{"formula": "Ge7Si", "sg": "P3m1", "case": "neutral Si vacancy, 32-atom cell", "xc": "DFT-PBEsol", "remark": "doubtful", "net magnetic moment of the simulation cell (spin only) [μ_B]": 0.201, "maximum local spin moment [μ_B]": 0.011}
{"formula": "SnGeSi4N8", "sg": "Pm, monoclinic", "case": "point defect S(N) (site 4 of 8), dopant: S, 12.5%", "xc": "DFT-PBEsol", "theoretical largest energy gap near the Fermi level [eV]": 0.890, "theoretical E_LUMO − E_HOMO [eV]": 0.000}
{"formula": "ScNbO4", "sg": "Cmc21, orthorhombic", "xc": "MACE-MPA-0 (machine-learned potential)", "maximum zone-centre phonon frequency ω_max of the modelled cell [1/cm]": 928.5}
{"formula": "ordered SnSe0.5S1.5", "case": "2D slab", "xc": "RPBE+D3", "theoretical bandgap [eV]": 1.32}
{"formula": "tetragonal YBa2Cu3O6", "xc": "DFT-r2SCAN", "remark": "doubtful", "density of states N(E) averaged over approximately EF ± 0.4 eV [states/eV per atom]": 0.235}
{"formula": "alpha-cristobalite SiO2", "sg": "P41212, tetragonal", "case": "(100) surface plane, 12.7 Å thick layer", "xc": "PBE0@PBE", "electron affinity χ [eV]": 3.65, "experiment": "SiO2 (amorphous): electron affinity 0.9 eV (298 K)"}
{"formula": "CuPt-ordered GaAs0.5Sb0.5", "case": "(11-20) surface plane, 8.3 Å thick layer", "xc": "DFT-PBEsol", "specific surface energy [J m⁻²]": 0.56}
{"formula": "SnGeSb2Te5", "sg": "Cm, monoclinic", "case": "(010) surface plane, 6.2 Å thick layer", "xc": "PET-OMat-S (machine-learned potential)", "specific surface energy [J m⁻²]": 0.05}
{"formula": "L11 NiCu", "case": "(10-10) surface plane, 4.2 Å thick layer", "xc": "DFT (LDA)", "⟨dNN⟩ [Å]": 2.338, "slab thickness between the outermost nuclei [Å]": 3.247, "minimum interatomic distance [Å]": 2.314}
{"formula": "Ga3AlP3As", "sg": "Cm", "case": "(010) surface, 9.8 Å film", "xc": "HSE06@PBE", "ionization potential [eV]": 5.75}
{"formula": "Cd2MgZnSn4O12", "sg": "R3, rhombohedral", "xc": "PBE+D3(BJ)", "remark": "doubtful", "hole effective mass (harmonic mean over directions) [m₀]": 2.890}
{"formula": "ordered W0.5Mo0.5O2", "sg": "Cm, monoclinic", "case": "2D slab, 1 monolayer", "xc": "DFT-PBE", "electron affinity χ [eV]": 5.49}
{"formula": "CoAuSi2", "sg": "Pmn21, orthorhombic", "case": "(100) surface plane, 7.0 Å thick layer", "xc": "DFT (LDA)", "WF [eV]": 5.02}
{"formula": "Sn3PbS4", "sg": "Pm-3m, cubic", "xc": "MACE-MPA-0 (machine-learned potential)", "atomic volume [Å³ per atom]": 25.6}
{"formula": "WMoCuAl5", "sg": "P4/mmm, tetragonal", "xc": "DFT-r2SCAN", "density of states N(E) averaged over approximately EF ± 0.4 eV [states/eV per atom]": 0.117}
{"formula": "Ge2BiSbS5", "sg": "Cm, monoclinic", "xc": "DFT (LDA)", "remark": "doubtful: the cell and its end members may not have kept one structure", "ΔE_mix vs. Cm Ge2Sb2S5 and Cm Ge2Bi2S5 [meV/atom]": 1.405}
{"formula": "lautite (CuAsS)", "sg": "Pnma, orthorhombic", "case": "(010) surface plane, 3.8 Å thick layer", "xc": "DFT-PBEsol", "⟨dNN⟩ [Å]": 2.202, "slab thickness between the outermost nuclei [Å]": 2.108, "minimum interatomic distance [Å]": 2.177}
{"formula": "PdTa2TeS2Se3", "case": "2D slab", "xc": "DFT-r2SCAN", "theoretical bandgap [eV]": 0.00}
{"formula": "SiGe", "sg": "Cm", "case": "neutral Ge vacancy (site 5 of 6), 36-atom cell", "xc": "DFT-PBE", "remark": "doubtful", "net magnetic moment of the simulation cell (spin only) [μ_B]": 0.222, "maximum local spin moment [μ_B]": 0.042}
{"formula": "rock-salt ScN", "sg": "Fm-3m", "case": "(001) surface, 13.4 Å film", "xc": "PW91", "density of states N(E) averaged over approximately EF ± 0.2 eV [states/eV per atom]": 0.015}
{"formula": "Sb2Se3", "sg": "Pnma, orthorhombic", "case": "2D slab, 1 monolayer", "xc": "PET-MAD-S 1.6+D3(BJ) (machine-learned potential)", "cleaving energy [J m⁻²]": 0.44}
{"formula": "SnO", "sg": "Pmn21, orthorhombic", "case": "2D slab, 1 monolayer", "xc": "DFT-HSE06", "ionization potential [eV]": 5.95, "experiment": "SnO (P4/nmm): ionisation energy 4.65 eV (film, p-type, measured in air, photoelectron spectroscopy in air)"}
{"formula": "TiNbRu2", "sg": "P4/mmm", "case": "(110) surface, 4.4 Å film", "xc": "DFT-PBEsol", "density of states N(E) averaged over approximately EF ± 0.2 eV [states/eV per atom]": 0.883}
{"formula": "CoRuGeSi", "sg": "P4mm, tetragonal", "case": "(110) surface plane, 4.4 Å thick layer", "xc": "MACE-MPA-0 (machine-learned potential)", "specific surface energy [J m⁻²]": 1.17}
{"formula": "InGa2Al2As5", "sg": "R3m, rhombohedral", "xc": "PET-MAD-S 1.6+D3(BJ) (machine-learned potential)", "K0 [GPa]": 65}
{"formula": "Ti4CN3", "sg": "P-3m1, trigonal", "xc": "DFT-PBEsol", "lattice parameter a [Å]": 2.963, "lattice parameter c [Å]": 10.10}
{"formula": "ordered Sn0.25Ge0.75", "sg": "R3m, rhombohedral", "xc": "DFT (LDA)", "density of states N(E) averaged over approximately EF ± 0.2 eV [states/eV per atom]": 0.059}
{"formula": "TiMoCN", "sg": "P3m1, trigonal", "xc": "DFT-PBEsol", "density of states N(E) averaged over approximately EF ± 0.4 eV [states/eV per atom]": 0.359}
{"formula": "NbAs", "sg": "I41md", "case": "(100) surface, 6.9 Å film", "xc": "DFT-PBEsol", "WF [eV]": 4.63}
{"formula": "HfTi2N3", "sg": "I4/mmm, tetragonal", "case": "neutral point defect V(Hf), 30 atoms per supercell", "xc": "RPBE", "density of states N(E) averaged over approximately EF ± 0.4 eV [states/eV per atom]": 0.342}
{"formula": "HfZrO4", "sg": "I41/a", "case": "Cu substituting for Hf, 1 in 4", "xc": "DFT-PBEsol", "lattice parameter a [Å]": 5.062, "lattice parameter c [Å]": 10.36, "average bond length at the dopant site (4 nearest neighbors) [Å]": 1.914, "volumetric strain based on volume per atom [%]": 0.537}
{"formula": "ordered In0.5Ga0.5Se", "sg": "P3m1, trigonal", "xc": "PET-OMat-S+D3(BJ) (machine-learned potential)", "atomic volume [Å³ per atom]": 26.9}